Calculated properties

We ran r2SCAN on parakeldyshite (Na2ZrSi2O7) and found that its E above hull is 0.0 meV per atom, its cohesive energy is 6.09 eV atom⁻¹ and its calculated density is 3.40 g/cm^3. In the lab, it shows a density of 3.34 g/cm³ (triclinic, single crystal, X-ray density, X-ray diffraction).
We ran r2SCAN+rVV10 on Pb2Se5 (P1) and found that its E above hull is 88 meV per atom, its cohesive energy is 3.11 eV atom⁻¹, its calculated density is 6.95 g/cm^3 and its formation energy with SOC is -0.235 eV atom⁻¹.
When Ba2Al2O5 (Imma) is calculated with r2SCAN, the E above hull is 141 meV per atom, the cohesive energy is 5.91 eV atom⁻¹ and the calculated density is 5.54 g/cm^3.
We ran r2SCAN on NaLa(SO4)2 (sodium lanthanum sulfate) (P-1) and found that its E above hull is 0.0 meV per atom, its cohesive energy is 5.07 eV atom⁻¹ and its calculated density is 3.90 g/cm^3.
When fairfieldite (Ca2Mn(PO4)2·2H2O) is calculated with r2SCAN+U, the E above hull is 0.0 meV per atom and the calculated density is 3.11 g/cm^3. When it is measured, the density is 3.095 g/cm³ (fairfieldite, single crystal, X-ray density, X-ray diffraction).
When MnF4 (manganese tetrafluoride) (I41/a) is calculated with r2SCAN+U, the E above hull is 0.0 meV per atom and the calculated density is 3.61 g/cm^3.
When SmBi2O4Cl (P4/mmm) is calculated with r2SCAN (remark: 4f levels left out), the E above hull is 0.0 meV per atom, the calculated density is 8.07 g/cm^3 and the formation energy with SOC is -2.112 eV atom⁻¹.
When cadmium chromium sulfide thiospinel is calculated with r2SCAN, the E above hull is 0.0 meV per atom, the cohesive energy is 3.85 eV atom⁻¹ and the calculated density is 4.21 g/cm^3. In experiments on CdCr2S4 (Fd-3m), the density is 4.26 g/cm³ (spinel, X-ray).
When KTl2MoF6 (Fm-3m) is calculated with r2SCAN+U, the E above hull is 14 meV per atom, the calculated density is 5.88 g/cm^3 and the formation energy with SOC is -2.480 eV atom⁻¹. Experiment gives it a density of 6 g/cm³ (elpasolite, powder).
When GeV3O9 (Cc) is calculated with r2SCAN+U, the E above hull is 56 meV per atom and the calculated density is 3.24 g/cm^3.
We ran r2SCAN on CdSnF6 (R-3) and found that its E above hull is 0.0 meV per atom, its cohesive energy is 3.85 eV atom⁻¹, its calculated density is 4.78 g/cm^3 and its formation energy with SOC is -2.643 eV atom⁻¹.
We ran r2SCAN+U on CuCrF6 (R-3) and found that its E above hull is 0.0 meV per atom and its calculated density is 4.31 g/cm^3.